Calculated properties

hybrid DFT (HSE06) gives Ba2ZnSO6 in Fm-3m a calculated minimum direct band gap of 1.172 eV.
hybrid DFT (HSE06) predicts that Na6Te2O8FCl in Fm-3m has a calculated minimum direct band gap of 4.785 eV.
GW (G0W0@PBE) gives gamma-InSe in R3m (at 4.5 GPa) a calculated minimum direct band gap of 1.236 eV. Experiment gives InSe (rhombohedral, R3m) at ambient pressure a smallest direct gap of 1.35 eV.
HSEsol predicts that AuSbO2 in P4mm has a calculated minimum direct band gap of 1.587 eV.